{"formula": "a-Ga-Zn-O (cation ratio Ga:Zn = 2:1)", "case": "H atom (neighbours Ga at 1.56 Å (which has 3 O); nearest O at 2.75 and 2.75 Å) at an O vacancy holding two H (charge 0; as two H on metals; the missing O was bonded to 2 Ga and 1 Zn; nearest metals Ga at 2.0 Å, Zn at 2.0 Å, Ga at 2.3 Å, Ga at 3.2 Å and Ga at 3.2 Å)", "xc": "LAK on r2SCAN geometries", "remark": "such values missed their lab check, which had only other elements; a learned potential made the glass", "nuclear quadrupole coupling constant C_Q of ²H [MHz]": 0.080, "quadrupolar asymmetry parameter η_Q": 0.04}
{"formula": "amorphous phase of In-Ga-Zn-O with 1:2:1 cation stoichiometry", "case": "H atom (of a hydroxyl; nearest O at 0.969 and 1.99 Å; its O has Ga at 1.96 Å (which has 5 O), Zn at 2.06 Å (3 O)) at interstitial H (charge -1; as a hydroxyl; nearest metals Zn at 2.5 Å, Ga at 2.5 Å, Ga at 2.6 Å, Zn at 2.9 Å and Ga at 3.1 Å)", "xc": "HSE06 on r2SCAN geometries", "remark": "such values missed their lab check, which had only other elements; a learned potential made the glass; it may ionize in a larger cell; metals trap two of the electrons, and in HSE06 such forms are almost never as stable as charge +1; includes a lasting rearrangement of the glass", "nuclear quadrupole coupling constant C_Q of ²H [MHz]": 0.283, "quadrupolar asymmetry parameter η_Q": 0.02}
{"formula": "a-In-Ga-O (cation ratio In:Ga = 1:2)", "case": "H atom (of a hydroxyl; nearest O at 1.007 and 1.53 Å; its O has Ga at 2.09 Å (which has 5 O), In at 2.23 Å (5 O), In at 2.35 Å (6 O)) at interstitial H (charge +1; as a hydroxyl; nearest metals Ga at 2.3 Å, In at 2.4 Å, In at 2.6 Å, Ga at 2.7 Å and In at 2.9 Å)", "xc": "r2SCAN", "remark": "such values missed their lab check, which had only other elements; a learned potential made the glass", "nuclear quadrupole coupling constant C_Q of ²H [MHz]": 0.168, "quadrupolar asymmetry parameter η_Q": 0.12}
{"formula": "amorphous In-Zn oxide (In:Zn = 1:5)", "case": "H atom (neighbours Zn at 1.82 Å (which has 3 O), In at 2.04 Å (5 O); nearest O at 2.69 and 2.75 Å) at an O vacancy holding one H (charge +1; as H on metal; the missing O was bonded to 2 In and 2 Zn; nearest metals Zn at 2.0 Å, In at 2.2 Å, Zn at 2.3 Å, In at 2.4 Å and In at 2.8 Å)", "xc": "LAK on r2SCAN geometries", "remark": "such values missed their lab check, which had only other elements; a learned potential made the glass", "nuclear quadrupole coupling constant C_Q of ²H [MHz]": 0.028, "quadrupolar asymmetry parameter η_Q": 0.69}